Computed values

Crystal; Case; Theory; Remark; IR band intensity per simulation cell (electric field along the surface normal) [km/mol]
otherwise H-covered Si(001)-2×1; band of the bend of SiH bonded to Ge and two Si (2 modes per cell) at the reacting site after the step SiH4(g) → SiH3* + H* (at the two atoms of one dimer (bare Si and bare Ge)), 2.4 nm² cell; PBEsol; "not checked against measurements; the product may have lower forms"; 0.5